| formula | case | theory | remark | result |
|---|---|---|---|---|
| aqueous-phase oxidation by H2O2 of the Si-H bond in silicon modeled as a SiH(SiH3)(OH)-H cluster | stepwise oxidation mechanism, 3 additional explicit waters, etchant concentration 1 mol/L | ωB97M-V/C-PCM//B3LYP-D4 | this method missed its lab check; in ωB97M-V/SMD it lies below a neighboring minimum, so is no barrier from that side | Gibbs energy of the first transition state relative to the separated reactants (Si-O forms and H transfer, 25 °C) 74.4 kJ/mol |
| the aqueous cleavage of the Si-H bond of SiF3-H by NH2O⁻ | 3 further explicit waters, etchant at 1 mol/L, associative path | ωB97M-V/SMD//B3LYP-D4 | this method missed its lab check; no saddle was found, so a constrained structure stands in for it | Gibbs energy of the first transition state relative to the separated reactants (Si-O forms, 25 °C) 37.6 kJ/mol |
| aqueous cleavage of the Si-Si bond of Si(OH)3-SiH2PH2 (a cluster model of phosphorus-doped silicon) by water | associative pathway in pure water, 3 extra explicit H2O | ωB97M-V/SMD//B3LYP-D4 | this method missed its lab check; in ωB97M-V/SMD it lies below a neighboring minimum, so is no barrier from that side | Gibbs energy of the first transition state relative to the separated reactants (Si-O forms, 25 °C) 53.7 kJ/mol; Gibbs energy of the third transition state relative to the separated reactants (2 H transfers, 25 °C) 65.4 kJ/mol |
| acid hydrolysis of the Si–C bond in the low-k organosilicate cluster model Si(OH)3-CH3 by aqueous H3O⁺ | microsolvated by 4 additional H2O, c(etchant) = 1 mol/L, dissociative path | ωB97M-V/C-PCM//B3LYP-D4 | this method missed its lab check; a structure keeps a stray imaginary mode; probably too high, as the hydronium must stay beside the bond | Gibbs energy of the first transition state relative to the separated reactants (Si-C breaks and H transfer, 25 °C) 165.4 kJ/mol |
| HF2⁻ + NH4⁺ cleavage of SiF3-H at its Si-H bond in water | 3 more waters included explicitly, 1 mol dm⁻³ etchant with its components already associated, proceeds associatively | ωB97M-V/C-PCM//B3LYP-D4 | this method missed its lab check; no saddle was found, so a constrained structure stands in for it | Gibbs energy of the first transition state relative to the separated reactants (Si-O forms and H transfer, 25 °C) 36.6 kJ/mol |
| H2O2-induced Si–C bond oxidation in aqueous medium for a cluster mimicking low-k SiOC:H (Si(OH)2F-CH3) | stepwise oxidation mechanism, 3 additional explicit waters, etchant concentration 1 mol/L | r2SCAN-D4/SMD//B3LYP-D4 | this method missed its lab check; in ωB97M-V/SMD it lies below a neighboring minimum, so is no barrier from that side | Gibbs energy of the first transition state relative to the separated reactants (Si-O forms and H transfer, 25 °C) 49.2 kJ/mol |
| aqueous oxidation of the Si-Si bond of SiH2(NH2)-SiH3 (a cluster model of silicon-rich nitride) by H2O2 | stepwise oxidation mechanism, 3 additional explicit waters, etchant concentration 1 mol/L | PBE0-D3(BJ)/SMD//B3LYP-D4 | this method missed its lab check; no saddle was found, so a constrained structure stands in for it | Gibbs energy of the first transition state relative to the separated reactants (Si-O forms, 25 °C) 54.9 kJ/mol |
| aqueous reaction of water with the SiO2 model cluster Si(OSiH3)(OH)2-OSiH3 that breaks the Si–O bond | associative pathway in pure water, 6 extra explicit H2O | LC-ωPBE-D3(BJ)/SMD//B3LYP-D4 | this method missed its lab check; in ωB97M-V/SMD it lies below a neighboring minimum, so is no barrier from that side | Gibbs energy of the first transition state relative to the separated reactants (Si-O forms and H transfer, 25 °C) 70.2 kJ/mol; Gibbs energy of the third transition state relative to the separated reactants (Si-O breaks, 25 °C) 68.6 kJ/mol |
| Si–O bond cleavage in SiF3-OSiH3 (a cluster model of SiO2) by H2SO4 in aqueous solution | 3 more waters included explicitly, 1 mol dm⁻³ etchant with its components already associated, proceeds associatively | ωB97M-V/C-PCM//B3LYP-D4 | this method missed its lab check | Gibbs energy of the first transition state relative to the separated reactants (Si-O forms, 25 °C) 39.7 kJ/mol; Gibbs energy of the first intermediate relative to the separated reactants (adduct, 25 °C) 35.8 kJ/mol |
| the aqueous cleavage of the Si-O bond of SiF3-OSi(OH)3 (a cluster model of SiO2) by F⁻ | 2 further explicit waters, etchant at 1 mol/L, associative path | LC-ωPBE-D3(BJ)/SMD//B3LYP-D4 | this method missed its lab check; no saddle was found, so a constrained structure stands in for it | Gibbs energy of the first transition state relative to the separated reactants (Si-F forms, 25 °C) 8.8 kJ/mol |
| Si-N cleavage reaction in the SiN_x wet etch by aqueous H3PO4 (model cluster SiF3-NHSiH3) | no further explicit waters, etchant at 1 mol/L, associative path | DLPNO-CCSD(T)/CBS//B3LYP-D4 plus ωB97M-V/SMD solvation | this method missed its lab check; no saddle was found, so a constrained structure stands in for it | Gibbs energy of the first transition state relative to the separated reactants (Si-O forms, 25 °C) 31.5 kJ/mol |
| aqueous cleavage of the Si-O bond of Si(OH)-O at a corner of the cube Si8O12, whose other corners bear H (a cluster model of SiO2) by water (helped by H3PO4) | associative attack at 1 molar etchant, with 3 more water molecules included explicitly | r2SCAN-D4/SMD//B3LYP-D4 | this method missed its lab check; in ωB97M-V/SMD it lies below a neighboring minimum, so is no barrier from that side | Gibbs energy of the first transition state relative to the separated reactants (Si-O forms and 2 H transfers, 25 °C) 73.9 kJ/mol |